| Crystal | Case | Method | Remark | Result |
|---|---|---|---|---|
| SiO2(101) (α-cristobalite, single SiOH: 4.9 nm⁻²) | C atom (bonded to 2 H, N and C) of intact adsorbed AlH3(NEtMe2), coverage 0.61 per nm² | r2SCAN on r2SCAN+rVV10 geometries | - | Bader charge of C (ground state) 0.33 e; Bader charge of C (with the core hole, counting its charge) -0.77 e; adsorbate's gain of Bader electrons with the core hole (which overstates the charge transfer) 0.06 |
| Ru(0001) fully covered with fcc-site H | C atom (in C6H19N2Si, which has no bond to the surface; bonded to 3 H and N; C-N 1.46 Å) of reacted SiMe2(NMe2)2 (turned into C6H19N2Si (with H from the slab, with no bond to the surface)), coverage 0.99 per nm² | r2SCAN on r2SCAN+rVV10 geometries | other products may be lower; the hole is probably overscreened in this small cell; a charge-transfer final state, so the main line may lie higher | Bader charge of C (with the core hole, counting its charge) -0.76 e; adsorbate's gain of Bader electrons with the core hole (which overstates the charge transfer) 0.41 |
| Si(100)-(2×1), with one Cl on each dimer atom | C atom (in C2H5; bonded to 3 H and C) of reacted GaEt3 (split into C4H10ClGa (with Cl from the slab, with no bond to the surface) and C2H5 (on Si)), coverage 0.85 per nm² | r2SCAN on r2SCAN+rVV10 geometries | other products may be lower | Bader charge of C (ground state) -0.03 e; Bader charge of C (with the core hole, counting its charge) -1.10 e; adsorbate's gain of Bader electrons with the core hole (which overstates the charge transfer) 0.19 |